Computed values

(100) surface of TiN, initially bare, where 8.4 N per nm² are each replaced by 2 O, recoil ejection of Ti from the surface, outward normal impulse on the titanium atom, bound to the surface via 4 oxygen neighbors and recessed 0.61 Å from the highest atom, recoil energy 15.6 eV, one trajectory in a 0.71 nm² cell at 0 K by r2SCAN molecular dynamics → kinetic energy of the Ti along the normal (at 6.96 fs) 13.65 eV, kinetic energy of the Ti along the normal (at 14.36 fs) 12.52 eV, kinetic energy of the Ti along the normal (at 20.84 fs) 10.87 eV, kinetic energy of the Ti along the normal (at 29.42 fs) 8.26 eV, kinetic energy of the Ti along the normal (at 39.54 fs) 5.63 eV, kinetic energy of the Ti along the normal (at 49.66 fs) 4.03 eV